At the r2SCAN level, Tl2Ra3O5Cl2 (I4/mmm) shows a 400–700 nm absorption cross section per volume of a sphere in water in the small-particle limit of 5.0 μm²/μm³ and a 700–1350 nm absorption cross section per volume of a sphere in water in the small-particle limit of 2.8 μm²/μm³.

According to r2SCAN, Hf6PdTe2 (P-62m) has a 400–700 nm absorption cross section per volume of a sphere in water in the small-particle limit of 14 μm²/μm³ and a 700–1350 nm absorption cross section per volume of a sphere in water in the small-particle limit of 4.1 μm²/μm³.

At the r2SCAN level, Mg3Ir3Zn2B (P-62m) shows a 400–700 nm absorption cross section per volume of a sphere in water in the small-particle limit of 11 μm²/μm³ and a 700–1350 nm absorption cross section per volume of a sphere in water in the small-particle limit of 5.3 μm²/μm³.

At the r2SCAN+rVV10 level, La2Te (Cmcm) shows a 400–700 nm absorption cross section per volume of a sphere in water in the small-particle limit of 29 μm²/μm³ and a 700–1350 nm absorption cross section per volume of a sphere in water in the small-particle limit of 6.5 μm²/μm³.

At the r2SCAN level, Zr3Pd12Ag (P4/mmm) shows a 400–700 nm absorption cross section per volume of a sphere in water in the small-particle limit of 9.4 μm²/μm³ and a 700–1350 nm absorption cross section per volume of a sphere in water in the small-particle limit of 3.2 μm²/μm³.

At the r2SCAN+rVV10 level, BaZnAs (C2/m) shows a 400–700 nm absorption cross section per volume of a sphere in water in the small-particle limit of 9.3 μm²/μm³ and a 700–1350 nm absorption cross section per volume of a sphere in water in the small-particle limit of 2.7 μm²/μm³.

At the r2SCAN level, Sr2MgCu4Ge3 (P-4m2) shows a 400–700 nm absorption cross section per volume of a sphere in water in the small-particle limit of 24 μm²/μm³ and a 700–1350 nm absorption cross section per volume of a sphere in water in the small-particle limit of 6.9 μm²/μm³.

At the r2SCAN level, La3Al2Si4 (C2/m) shows a 400–700 nm absorption cross section per volume of a sphere in water in the small-particle limit of 20 μm²/μm³ and a 700–1350 nm absorption cross section per volume of a sphere in water in the small-particle limit of 4.9 μm²/μm³.

According to r2SCAN, UTc2Cu (P4/mmm) has a 400–700 nm absorption cross section per volume of a sphere in water in the small-particle limit of 9.2 μm²/μm³ and a 700–1350 nm absorption cross section per volume of a sphere in water in the small-particle limit of 3.0 μm²/μm³.

At the r2SCAN level, La3Pt8In (R3m) shows a 400–700 nm absorption cross section per volume of a sphere in water in the small-particle limit of 12 μm²/μm³ and a 700–1350 nm absorption cross section per volume of a sphere in water in the small-particle limit of 4.9 μm²/μm³.

At the r2SCAN level, BaZn4Ga2 (Cmmm) shows a 400–700 nm absorption cross section per volume of a sphere in water in the small-particle limit of 11 μm²/μm³ and a 700–1350 nm absorption cross section per volume of a sphere in water in the small-particle limit of 5.0 μm²/μm³.

At the r2SCAN+rVV10 level, Y3BiP2 (P-3m1) shows a 400–700 nm absorption cross section per volume of a sphere in water in the small-particle limit of 14 μm²/μm³ and a 700–1350 nm absorption cross section per volume of a sphere in water in the small-particle limit of 6.1 μm²/μm³.

At the r2SCAN level, Nb2Ni3Si Laves phase shows a 400–700 nm absorption cross section per volume of a sphere in water in the small-particle limit of 12 μm²/μm³ and a 700–1350 nm absorption cross section per volume of a sphere in water in the small-particle limit of 3.7 μm²/μm³.

According to r2SCAN, TiFe4Ga3 (Pmmm) has a 400–700 nm absorption cross section per volume of a sphere in water in the small-particle limit of 17 μm²/μm³ and a 700–1350 nm absorption cross section per volume of a sphere in water in the small-particle limit of 4.5 μm²/μm³.

At the r2SCAN level, BaPd6As4 (P-6m2) shows a 400–700 nm absorption cross section per volume of a sphere in water in the small-particle limit of 22 μm²/μm³ and a 700–1350 nm absorption cross section per volume of a sphere in water in the small-particle limit of 6.2 μm²/μm³.

According to r2SCAN, Ni5ZnS (P4/mmm) has a 400–700 nm absorption cross section per volume of a sphere in water in the small-particle limit of 18 μm²/μm³ and a 700–1350 nm absorption cross section per volume of a sphere in water in the small-particle limit of 3.1 μm²/μm³.